r²SCAN with HSE06 band edges predicts that a Eu-on-In substitution in PtIn6Ge2O9 [#225] has a trap level Et − Ev (2+/1+) of 0.32 eV, a trap depth Ec − Et (2+/1+) of 2.23 eV, a trap level Et − Ev (1+/0) of 1.66 eV, a trap depth Ec − Et (1+/0) of 0.88 eV, a trap level Et − Ev (0/1-) of 1.73 eV and a trap depth Ec − Et (0/1-) of 0.82 eV.
r²SCAN+rVV10 with HSE06 band edges gives an O self-interstitial in tetragonal BiOCl [#129] a trap level Et − Ev (2+/1+) of 0.02 eV, a trap depth Ec − Et (2+/1+) of 3.56 eV, a trap level Et − Ev (1+/0) of 0.69 eV, a trap depth Ec − Et (1+/0) of 2.89 eV, a trap level Et − Ev (0/2-) of 2.60 eV and a trap depth Ec − Et (0/2-) of 0.98 eV.
DFT-HSE06 predicts that Ba vacancy in Ba3Ca2Si2N6 [C2/c] (site 8f at 0.06 0.24 0.99) (remark: further charges may be stable) has a trap level Et − Ev (1-/2-) of 0.69 eV and a trap depth Ec − Et (1-/2-) of 1.94 eV.
DD-RSH-CAM predicts that a F-site vacancy in SrLa2S2F4 [#139] has a trap level Et − Ev (1+/0) of 3.50 eV and a trap depth Ec − Et (1+/0) of 0.04 eV.
r²SCAN with HSE06 band edges predicts that a Ge-site vacancy in Sn3GeO8 [#71] (remark: further charges may be stable) has a trap level Et − Ev (2-/3-) of 1.99 eV, a trap depth Ec − Et (2-/3-) of 0.89 eV, a trap level Et − Ev (3-/4-) of 2.41 eV and a trap depth Ec − Et (3-/4-) of 0.46 eV.
r²SCAN+rVV10 with HSE06 band edges gives W on Nb's site in Cu6NbVTe8 [P-42m] (remark: further charges may be stable) a trap level Et − Ev (1+/0) of 1.16 eV and a trap depth Ec − Et (1+/0) of 0.19 eV.
DFT-HSE06 gives a Se-on-Cd antisite in spinel CdSc2Se4 (remark: further charges may be stable) a trap level Et − Ev (2+/0) of 0.17 eV and a trap depth Ec − Et (2+/0) of 1.19 eV.
r²SCAN with HSE06 band edges gives an O-site vacancy in BiTa7O19 [#188] (site 4h at 1/3 2/3 0.17) (remark: further charges may be stable) a trap level Et − Ev (2+/1+) of 3.13 eV, a trap depth Ec − Et (2+/1+) of 1.29 eV, a trap level Et − Ev (1+/0) of 3.22 eV and a trap depth Ec − Et (1+/0) of 1.20 eV.